DFT results

CrW4Ta5 in P4/mmm, tetragonal
functional: r²SCAN
Ta 5d partial density of states at the Fermi level per eV per Ta atom: 0.48
W 5d partial density of states at the Fermi level per eV per W atom: 0.71
Cr 3d partial density of states at the Fermi level per eV per Cr atom: 1.12

Pd2Ni3V in Cmmm, orthorhombic
functional: r²SCAN
ε2^inter(3 eV): 14
ε2^inter(5 eV): 5.5

ZnNi6La12 in Im-3, cubic
functional: r²SCAN
remark: metallic, and in good metals electrons carry most of the heat
electronic thermal conductivity from the Wiedemann–Franz law at 300 K: 2.6 W/m-K
K/μ: 2.89
longitudinal sound velocity vL: 2.90 km s⁻¹
sound velocity vT (shear mode): 1.41 km s⁻¹
vm: 1.59 km s⁻¹
Debye characteristic temperature: 156 K
minimum lattice contribution to the thermal conductivity: 0.35 W/m-K

Zn2AgMn in P4/mmm, tetragonal
functional: r²SCAN
number of electrons in occupied 3d states per Mn atom: 5.7
normalized first moment of the occupied Mn 3d projected density of states about EF: -3.12 eV
number of electrons in occupied 4d states per Ag atom: 9.9
normalized first moment of the occupied Ag 4d projected density of states about EF: -5.30 eV
number of electrons in occupied 3d states per Zn atom: 10
normalized first moment of the occupied Zn 3d projected density of states about EF: -7.66 eV

K3BP2 in C2/c, monoclinic
functional: r2SCAN+rVV10
band-gap shift per unit pressure: -0.7 meV/GPa
calculated band gap volume deformation potential: 0.02 eV
calculated direct-gap volume deformation potential aV: 0.04 eV
hydrostatic bulk modulus: 21.7 GPa

Heusler BiPd2Y
functional: r²SCAN
atomic volume: 20.5 Å^3/atom

InCoY3 in P-1, triclinic
functional: r²SCAN
elastic stiffness constant C45: -0.4 GPa
elastic stiffness constant C46: 0.3 GPa
elastic stiffness constant C56: -2.5 GPa

Ba3FeUSe6 in R-3c
functional: r2SCAN+rVV10
shortest Fe–Se bond length: 2.66 Å
shortest U–Se bond length: 2.84 Å
shortest Ba–Se bond length: 3.28 Å

Np5NaS8 in I-4, tetragonal
functional: r²SCAN
VB1–VB2 splitting in the spin channel of the VBM: 0.04 eV

Bi2Zr in Pnnm, orthorhombic
functional: r2SCAN+rVV10
plasma frequency: 1.53 eV
√⟨v_F²⟩: 3.44 ×10⁵ m/s
figure of merit ρ0λ: 79.9 ×10⁻¹⁶ Ω m²
smallest intraband plasma frequency: 1.22 eV
highest plasma frequency ωp in any direction: 1.81 eV
resistivity–mean free path product along the best axis: 60.6 ×10⁻¹⁶ Ω m²

NpAcO4 in C2/c, monoclinic
functional: r²SCAN
effective density of states at the valence band edge at 300 K: 3.5e+20 per cm³
VB1–VB2 splitting in the spin channel of the VBM: 0.30 eV
E_VBM − E_VBM(opposite spin): 1.53 eV

As2Te2Se in R-3m, rhombohedral
functional: r2SCAN+rVV10
CBM effective mass: 0.13 mₑ

Sn2NpTlI8 in P2/m, monoclinic
functional: r2SCAN+U
calculated VBM–CBM gap: 1.95 eV

GaRuCoHf in F-43m, cubic
functional: r²SCAN
E_form: -0.54 eV/atom

In3CuLa4 in P4/mmm, tetragonal
functional: r²SCAN
bulk modulus B: 50 GPa

CsTlSO4 in Cmcm
functional: r²SCAN
principal EFG component Vzz at the S site: 0.64 ×10²¹ V/m²
ηQ(S): 0.76
S NQCC (absolute value): 1.07 MHz
frequency of the uppermost S NQR line: 0.586 MHz